Simulation summary

compound  symmetry  theory  remark  enthalpy of formation [eV per atom]
tetragonal BaMo2O4  I4_1/amd  BLYP  doubtful: it includes the strain energy of another functional's geometry  -1.97
Sr3PbHf2O9  P-3m1  MACE-MPA-0 (machine-learned potential)  -  -2.94